First-principles data

monoclinic Ba2ThMn2As4 (C2/m, No. 12) by HSE06 -> calculated band gap Eg 0.84 eV
beta-Mg3As2 (P-3m1) by HSE06 -> calculated band gap Eg 1.54 eV; vs lab value: Mg3As2 (cubic, Ia-3): band gap = 2.6 eV
HfTiCl4 (Pmn21) by HSE06 -> calculated band gap Eg 1.07 eV
hexagonal LaHg3 (P6_3/mmc, No. 194) by r2SCAN -> calculated band gap Eg 0.00 eV
tetragonal zirconyl sulfate (I-4m2, No. 119) by HSE06 -> calculated band gap Eg 5.31 eV
monoclinic MgTi2O2(AsO4)2 (P2_1/c, No. 14) by HSE06 -> calculated band gap Eg 5.16 eV
phenakite-type Be2GeO4 by HSE06 -> calculated band gap Eg 6.25 eV
orthorhombic Sb2Se2ICl (Pmn2_1, No. 31) by HSE06 -> calculated band gap Eg 1.95 eV
monoclinic LaBiSb2O8 (C2, No. 5) by HSE06 -> calculated band gap Eg 4.49 eV
LiRhF4 (P21/c) by HSE06 -> calculated band gap Eg 3.14 eV
Nb2O5 (C2) by HSE06 -> calculated band gap Eg 3.24 eV; vs lab value: Nb2O5 (phase not stated): band gap = 3.4 eV (n-type)
anatase-type zirconia (I4_1/amd, No. 141) by HSE06 -> calculated band gap Eg 5.55 eV; vs lab value: ZrO2 (phase not stated): band gap = 5.8 eV (gate oxide)
orthorhombic ZrTa2NbB4 (Pmm2, No. 25) by r2SCAN -> calculated band gap Eg 0.00 eV
Ca2GaTaO6 (P21/c) by r2SCAN -> calculated band gap Eg 4.95 eV
Zr3Rh2IrBi3 (P3m1) by r²SCAN+rVV10 -> calculated band gap Eg 1.12 eV
cubic lithium hexahydridoplatinate(IV) (Fm-3m, No. 225) by r2SCAN -> calculated band gap Eg 3.32 eV
CuAsP (P21/c) by HSE06 -> calculated band gap Eg 1.23 eV
cubic LiMgSb (F-43m, No. 216) by r2SCAN -> calculated band gap Eg 0.00 eV
Pb2IBr2Cl (Pmc21) by r²SCAN+rVV10 -> calculated band gap Eg 3.18 eV
orthorhombic AcBrCl2 (Cmcm, No. 63) by DD-r²SCANH with spin-orbit coupling -> calculated band gap Eg 6.34 eV
orthorhombic OsSbP (Pmn2_1, No. 31) by HSE06 -> calculated band gap Eg 0.91 eV
orthorhombic BaNbO2N (Pmc2_1, No. 26) by HSE06 -> calculated band gap Eg 3.00 eV; vs lab value: BaNbO2N (perovskite, Pm-3m): band gap = 1.7 eV
KAgBi2S4 (Cmc21) by HSE06 -> calculated band gap Eg 1.66 eV
rhombohedral KSb(PO4)2 (R-3, No. 148) by r²SCAN+rVV10 -> calculated band gap Eg 4.02 eV